First-principles data

r2SCAN+rVV10 predicts that Sn2(PO4)Cl (Ama2) has a calculated bandgap energy of 2.91 eV.
GGA-PBEsol predicts that Heusler AlFe2Ti has a calculated bandgap energy of 0.00 eV.
HSE gives Zr3N4 (Cmcm) a calculated bandgap energy of 0.71 eV. Measurements on Zr3N4 (phase not stated) find a band gap of 2.2 eV (approximate value).
r²SCAN predicts that GeNbO (P21) has a calculated bandgap energy of 0.00 eV.
r²SCAN gives GaN4Sc3 (P2/m) a calculated bandgap energy of 0.86 eV.
r²SCAN gives Ba3InSb4Y (C2) a calculated bandgap energy of 1.25 eV.
r2SCAN+U predicts that Li8Mn3O15Ti4 (Cmc2_1) has a calculated bandgap energy of 1.86 eV.
r²SCAN predicts that Ir4O7 (Imma) (spin-restricted) has a calculated bandgap energy of 0.00 eV.
HSE06+D3 gives Re(NH3)2O(OH)2·2H2O (C2) a calculated bandgap energy of 2.06 eV.
r2SCAN+U gives GeNiO4Zn (P4_122) a calculated bandgap energy of 2.51 eV.
HSE gives AuCs2Sn (I-42m) a calculated bandgap energy of 1.04 eV.
HSE gives BiNaO2 (C2/c) a calculated bandgap energy of 1.97 eV.
HSE predicts that pyrochlore Ge2Lu2O7 has a calculated bandgap energy of 5.20 eV.
r²SCAN predicts that Ge2O5W (P2_1) has a calculated bandgap energy of 0.53 eV.
HSE predicts that Br2CSc2 (P-3m1) has a calculated bandgap energy of 1.53 eV.
r²SCAN predicts that InO5RuSr (P2_1/c) has a calculated bandgap energy of 1.20 eV.